First-principles data

| compound | symmetry | case | functional | theoretical band gap [eV] |
|---|---|---|---|---|
| LuC8 | P6/mmm, no. 191 | on the lattice of LaC8 | r2SCAN | 0.00 |